| compound | case | functional | remark | stable charge state at the VBM of GaN [e] | stable charge state at the CBM of GaN [e] |
|---|---|---|---|---|---|
| an N dangling bond (backed by two Si) near the interface of Si3N4 on the polar faces of GaN | 2.7 Å into the amorphous Si3N4 from interface 1, the Ga face, (0001), of GaN against Si3N4 | HISS | one site in one model; shallow levels aren't counted; the carrier is trapped on other atoms nearby | 1 | -1 |